DFT results

According to DFT-r2SCAN, the intermetallic TiW(001) surface (#11) (film thickness 5.1 Å) has a density of states within about 0.2 eV of the Fermi energy of 1.665 states/eV per atom.
According to DFT-PBEsol, titanium incorporated on the bismuth sublattice (site 2 of 2) in a sheet of InBi₂SbTe₆ (1 out of 4) has a work function of 4.69 eV.
At the DFT-PBEsol level, the (100) surface plane of strontium magnesium zinc nitride (Sr₄MgZnN₄) (#65) (film thickness 10.8 Å) shows a surface energy γ of 0.53 J/m2.
At the DFT-PBE level, the (001) surface plane of sodium lutetium oxide (NaLuO₂) (#141) (film thickness 5.0 Å) shows a surface energy γ of 0.86 J/m2.
According to DFT-PBE, Sn₂HfGeO₈ (#44) has an arithmetic mean of the Voigt and Reuss shear moduli of 92.33 GPa, a Young's modulus E in the Hill approximation of 237.7 GPa and a polycrystalline Poisson's ratio ν (Hill average) of 0.287.
At the GFN1-xTB (tight binding) level, copper silver iodide (Cu₃AgI₄) (#215) shows a bulk elastic modulus of 50 GPa.
At the PET-OMAD-S (machine-learned potential) level, TiGeSi (Fdd2) shows an enthalpy of formation of -0.58 eV/atom.
According to DFT-PBEsol, PbCl2-type BaCl₂ has an enthalpy of formation of -2.63 eV/atom. As measured, BaCl2 (Pnma) has a formation enthalpy of -858.6 kJ/mol (α, 298.15 K, solution calorimetry).
At the DFT-PBEsol level, MgPb2Br6 (P-31m) shows an average electron effective mass of 0.35 m₀.
At the rVV10 level, the (110) surface of L10 NiFe (P4/mmm) (10.7 Å film) shows a magnetic moment of 1.62 μB/atom.
At the r2SCAN+SOC level, the (11-20) surface of silver subfluoride (Ag2F) (P-3m1) (4.6 Å film) shows a density of states within about 0.2 eV of the Fermi energy of 0.238 states/eV per atom.
At the SevenNet-l3i5 (machine-learned potential) level, strontium zinc aluminum silicide (SrZnAlSi₂) (#156) shows a cell volume per atom of 22.8 Å³/atom.
According to DFT-PBE, the Al₂CS(11-20) surface (#156) (film thickness 3.4 Å) (remark: doubtful: it includes the strain energy of another functional's geometry) has a surface energy γ of 0.92 J/m2.
According to DFT-r2SCAN, the (10-10) surface plane of scandium indium nitride (Sc₂InN₃) (#164) (film thickness 8.4 Å) has a computed Eg^dir of 0.427 eV.
According to PET-OMat-S (machine-learned potential), bismuth incorporated on the antimony sublattice in barium platinum antimonide (BaPtSb) (#187) (1 out of 8) has a substitution energy E_sub of 0.61 eV.
At the DFT-PBE level, a neutral Hf-on-Zr antisite (site 3 of 3) in HfZr3O8 (P1) (36-atom cell) shows a mean radial shift ⟨Δr⟩ of the defect's first neighbours (negative if inward) of -0.009 Å and a maximum change in position of a host atom of 0.016 Å.
According to DFT-PBE, the (110) surface of Li9Al4 (P-1) (13.0 Å film) has a work function of 3.68 eV.
At the DFT (LDA) level, the (11-20) surface of Zn2SSe (R3m) (7.8 Å film) shows an IP of 6.00 eV.
According to SCAN, SrPd2Ge2 (Fmmm) has a density of states within about 0.4 eV of the Fermi energy of 0.506 states/eV per atom.
According to PBE+D3(BJ), the (11-20) surface plane of indium gallium aluminum antimonide (InGa₂AlSb₄) (#160) (film thickness 11.0 Å) (remark: doubtful: it includes the strain energy of another functional's geometry) has a surface energy γ of 0.63 J/m2.
At the DFT-PBEsol level, Ga₂In₅AlN₆As₂ (#44) shows a calculated density of 6.169 g/cm³, a mean distance to the closest neighbouring atom of 2.080 Å, a lattice constant a of 7.117 Å, a b of 7.175 Å, a unit-cell parameter c of 10.27 Å and an average distance between In and its 3 nearest neighbours of 2.214 Å.
According to DFT-r2SCAN, silver incorporated on the platinum sublattice in pyrite-type Bi₂Pt (doped with 12.5% silver) has a density of states within about 0.4 eV of the Fermi energy of 0.376 states/eV per atom.
According to revTPSS, a neutral vacancy on the oxygen sublattice (next to 6 Mg) in magnesium cadmium zinc oxide (MgCdZnO₃) (#164) (48-atom supercell) (remark: doubtful: the moment doesn't fit the electron count, so bands are partly filled on this k-mesh) has a total magnetic moment per cell of 0.950 μ_B and a max. atomic spin moment ms of 0.022 μ_B.
According to DFT-PBE, the (11-20) surface of HfMoN2 (P-6m2) (8.9 Å film) has a density of states within about 0.2 eV of the Fermi energy of 0.458 states/eV per atom.
At the DFT-PBEsol level, an ultrathin sheet of Hf₃SeS₅ shows an electron affinity χ of 5.15 eV.
According to DFT-PBE, the intermetallic RhCu₂(001) surface (#139) (film thickness 5.5 Å) has a work function of 4.47 eV.
According to DFT-PBEsol, the ordered Ta₀.₂₅Nb₀.₇₅(110) surface (#225) (film thickness 4.7 Å) has a density of states within about 0.2 eV of the Fermi energy of 1.369 states/eV per atom.
According to DFT (LDA), AlGaPSb (#160) has a cell volume per atom of 23.9 Å³/atom.
According to DFT-PBE, zirconium tantalum niobium nitride (ZrTaNb₂N₄) (#156) (remark: doubtful: it includes the strain energy of another functional's geometry) has an enthalpy of formation of -1.27 eV/atom.
According to MACE-MPA-0 (machine-learned potential), the (11-20) surface plane of hafnium zirconium niobium nitride (HfZr₂NbN₄) (#187) (film thickness 6.2 Å) has a surface energy γ of 2.17 J/m2.
At the DFT-PBEsol level, the GeSb₂Te₄(10-11) surface (#166) (film thickness 7.3 Å) shows a mean distance to the closest neighbouring atom of 2.819 Å, a height difference between the highest and lowest nuclei in the film of 7.386 Å and a separation of the closest pair of atoms of 2.708 Å.
At the DFT-PBE level, the GaCsS₂-mC16(001) surface (#15) (film thickness 16.6 Å) shows a surface energy γ of 0.36 J/m2.